DFT results

Within LDA, YMoSe3 (P3m1, #156) is found to have a DOS near EF (about ±0.2 eV) of 0.890 states/eV per atom, a spin polarisation of the electronic states near the Fermi level of -0.95 % and a maximum site-projected spin moment of 0.093 Bohr magnetons.

VTa (P-3m1, #164) was studied in PBE+D3(BJ)-ATM+SOC, where its DOS near EF (about ±0.2 eV) equals 1.601 states/eV per atom and its average band velocity magnitude at EF equals 2.151 10⁵ m/s.

Within PW91, AlVO2Se2 (Cmmm, #65) (in the AlTaO2Se2 lattice) is found to have a DOS near EF (about ±0.2 eV) of 0.673 states/eV per atom, a spin polarisation of the electronic states near the Fermi level of 58.11 % and a maximum site-projected spin moment of 1.173 Bohr magnetons.

Within GGA-PBE, La2FeAlO6 (P4/mmm, #123) (pressure: 4 GPa) is found to have a DOS near EF (about ±0.2 eV) of 0.252 states/eV per atom and a spin polarisation of the electronic states near the Fermi level of -57.63 %.

Within rev-vdW-DF2, GaBNP (P3m1, #156) is found to have a DOS near EF (about ±0.2 eV) of 0.232 states/eV per atom.

A freestanding sheet of SnSeTe (+3.6% equibiaxial in-plane strain) was studied in LDA, where its DOS near EF (about ±0.2 eV) equals 0.284 states/eV per atom and its mean normal membrane stress (tension positive) equals 2.191 N/m.

Within LDA, Nb2W3C2N3 (Pm, #6) ((010) plane strained biaxially by +3%) is found to have a DOS near EF (about ±0.2 eV) of 0.166 states/eV per atom and an average in-plane stress (tensile positive) of 22.76 GPa.

InAuSb2 (P3m1, #156) was studied in r2SCAN+rVV10, where its DOS near EF (about ±0.2 eV) equals 0.509 states/eV per atom and its average band velocity magnitude at EF equals 6.723 10⁵ m/s.

A freestanding sheet of ZrMo2S6 (in the ZrSn2S6 lattice) was studied in vdW-DF-cx, where its DOS near EF (about ±0.2 eV) equals 0.595 states/eV per atom.

δ′-NbN (P63/mmc, #194) was studied in GGA-PBE, where its DOS near EF (about ±0.2 eV) equals 0.315 states/eV per atom.

SnReTe4 (P-6m2, #187) was studied in rev-vdW-DF2, where its DOS near EF (about ±0.2 eV) equals 0.696 states/eV per atom.

Within r²SCAN, WNbCSi (R3m, #160) is found to have a DOS near EF (about ±0.2 eV) of 0.767 states/eV per atom and an average band velocity magnitude at EF of 4.036 10⁵ m/s.